{"compound": "single adatom of Hf at a step of type A (square microfacet) on Co(0001)", "method": "RPBE", "nearest-neighbor Co distance at the step foot [Å]": 2.47, "q_Bader at the step foot [e]": 1.11, "magnitude of the Hirshfeld spin moment at the step's foot [μB]": 0.62}